Calculated properties

Bi3SbTe6 in R-3m | r2SCAN+rVV10 | mean atomic volume 34.5 Å³ per atom
BeCd3Te4 in P-43m | r2SCAN | bulk modulus 44 GPa
GaGd3O(111) slab in Pm-3m | r2SCAN | electron work function 3.51 eV
Li2Cu7Ga3 in I4/mmm | r2SCAN | density 7.55 g/cm³ | decomposition energy (negative if stable) 9 meV per atom | cohesive energy 3.40 eV per atom | D(EF) 0.26 per eV per atom
AsCuGa2S2 in I-4m2 | Boltzmann equation in r2SCAN | coherence fraction κC/(κP + κC) at 300 K from r2SCAN BTE calculations 1.10 % | lattice thermal conductivity anisotropy ratio κ_max/κ_min at 300 K (BTE, r2SCAN) 1.54 | minimum over directions of the lattice thermal conductivity κl at 300 K from r2SCAN Boltzmann transport 7.45 W m-1 K-1 | average phonon broadening relative to mode frequency at 300 K from the BTE with the r2SCAN functional 1.75 % | r2SCAN direction-averaged lattice thermal conductivity κL at 300 K 10.1 W m-1 K-1
AgCoZr4 in P4/mmm | r2SCAN (remark: the magnetic order is undecided) | maximum atomic magnetic moment μ_max 1.54 Bohr magnetons | μ0M 0.00 T | unsigned degree of spin polarisation at EF 0.00 % | ferromagnetic stabilization energy relative to the lowest competing magnetic order -3 meV per magnetic atom
GePd2(114) slab in Pnma | r2SCAN | electron work function 4.85 eV
β-Li3O4Ta | r2SCAN | density 5.93 g/cm³ | decomposition energy (negative if stable) -26 meV per atom | cohesive energy 5.72 eV per atom
Li4Sn in R-3m | r2SCAN | density 2.71 g/cm³ | decomposition energy (negative if stable) 16 meV per atom | cohesive energy 2.30 eV per atom | D(EF) 0.19 per eV per atom
Hf6N2O(11-21) slab in P-31m | r2SCAN | surface energy γ 1.80 J/m²
BiCu3Mg2O6 in R-3c | r2SCAN | total magnetic moment per atom 0.00 μB/atom
Ga2O4V in P4_122 | r2SCAN+U | rigidity modulus 83 GPa | Young's modulus E 220 GPa
CaSnZn in P6_3mc | r2SCAN | width of the photon-energy range with indefinite permittivity 0.00 eV | C* (CIE L*C*h) 7 | L* 85 | a* -7 | b* (yellowness/blueness) 2 | minimum principal-axis plasma energy ħω_p,min 1.32 eV
MgMnTe2 in P-4m2 | HSE06 | calculated minimum direct energy gap 3.25 eV
1T-Te2Ti in P-3m1 | r2SCAN+D4 | ΔHf -0.83 eV per atom; vs lab value: formation enthalpy -50.9 kcal/mol
BiRhTe in P2_13 | r2SCAN+rVV10 | calculated minimum direct energy gap 0.50 eV